Simulation summary

Within r²SCAN+rVV10 with HSE06 band edges, As_{Ga} in chalcopyrite-ordered GaSb0.5As0.5 is found to have a unpaired electrons (charge +2) of 0.00, a unpaired electrons (charge +1) of 1 and a unpaired electrons (charge 0) of 0.00.

Si_{i} in andalusite (Al2O5Si) was studied in r²SCAN with HSE06 band edges, where its unpaired electrons (charge -3) equals 1.

Within r²SCAN with HSE06 band edges, v_{Na} in orthorhombic NaO4RhZr (space group Imma, No. 74) (remark: further charges may be stable) is found to have a unpaired electrons (charge 0) of 1 and a unpaired electrons (charge -1) of 0.00.

Co_{Zr} in orthorhombic O12P2WZr2 (space group Pbcn, No. 60) was studied in r²SCAN with HSE06 band edges (remark: further charges may be stable), where its unpaired electrons (charge +1) equals 4, its unpaired electrons (charge 0) equals 5, its unpaired electrons (charge -1) equals 4 and its unpaired electrons (charge -2) equals 3.

Within r²SCAN+rVV10 with HSE06 band edges, C on Bi's site in Sr2MgBiSb (space group Cmc21) (remark: further charges may be stable) is found to have a unpaired electrons (charge 0) of 1 and a unpaired electrons (charge -1) of 0.00.

Within r²SCAN with HSE06 band edges, O_{N} in orthorhombic GaMg2N4P (space group Pmn21, No. 31) (2a position with (x, y, z) = (0, 0.66, 0.67)) is found to have a unpaired electrons (charge +1) of 0.00, a unpaired electrons (charge 0) of 1 and a unpaired electrons (charge -1) of 0.00.

Within r²SCAN with HSE06 band edges, N_{Se} in tetragonal AlCuMg2Se4 (space group I-42m, No. 121) (remark: further charges may be stable) is found to have a unpaired electrons (charge 0) of 1 and a unpaired electrons (charge -1) of 0.00.

C_{O} in rhombohedral O12Sc6Te (space group R-3, No. 148) (18f site at (0.03, 0.19, 0.88)) was studied in r²SCAN with HSE06 band edges, where its unpaired electrons (charge +4) equals 0.00, its unpaired electrons (charge +3) equals 1, its unpaired electrons (charge +2) equals 0.00, its unpaired electrons (charge +1) equals 1, its unpaired electrons (charge 0) equals 0.00 and its unpaired electrons (charge -1) equals 1.